Formula  Method  Valence band discontinuity ΔE_v (positive if higher in the film) [eV]  Conduction band discontinuity ΔE_c (positive if higher in the film) [eV]
I-42m Cu2WS4(001) on F-43m ZnSe(100)  r²SCAN+rVV10 with HSE06 band edges  -1.34  -1.38
F-43m AlP(100) on I-4 ZnAl2Se4(100)  r²SCAN+rVV10 with HSE06 band edges  0.0442  -0.919
cubic BN(110)/BaO2(001) heterojunction, coincidence cell 2  r²SCAN+rVV10 with HSE06 band edges  -2.22  -0.280
LiCoO2(10-14)/InGa3N4(010) [wurtzite (11-20)] heterojunction  r²SCAN+rVV10 with HSE06 band edges  -0.492  1.57
P31c Ge3N4(10-10) on P41212 SiO2(100)  r²SCAN+rVV10 with HSE06 band edges  2.32  -1.41
MoO3(100)/CaI2(0001) heterojunction  r²SCAN+rVV10 with HSE06 band edges  -2.59  -3.66
hexagonal MoS2(0001)/YScO3(110) heterojunction  r²SCAN+rVV10 with HSE06 band edges  0.479  -4.38
CaO2H2(0001)/ZnO(0001)B heterojunction, coincidence cell 3  r²SCAN+rVV10 with HSE06 band edges  -1.92  1.70
cubic BN(110)/t-HfO2(100) heterojunction, coincidence cell 4  r²SCAN+rVV10 with HSE06 band edges  1.20  0.691
GeSe(100)/WSe2(0001) heterojunction, coincidence cell 2  r²SCAN+rVV10 with HSE06 band edges  0.225  0.141
Pnma GeSe(001) on Fd-3m MgSc2S4(110)  r²SCAN+rVV10 with HSE06 band edges  1.81  0.534
Ta3N5(110)/Bi2SiO5(100) heterojunction  r²SCAN+rVV10 with HSE06 band edges  1.43  -0.0718